DFT results

Sn7Si (space group P-43m); HSE06 hybrid DFT; density of states N(E) averaged over approximately E_F ± 0.2 eV: 0.013 states/eV per atom
TiPtCu4 (space group F-43m), +1.5% shear strain between [110] and [001]; DFT (PBEsol); lowest optical phonon frequency at Γ (imaginary shown as negative): 75.42 cm⁻¹
Zr2PdIrCu2In2 (space group P-4m2); HSE06 hybrid DFT; cell volume per atom: 17.1 Å³/atom
Ga5B2As4Sb3 (space group R3m, No. 160); HSE06 hybrid DFT; theoretical band gap E_g: 0.00 eV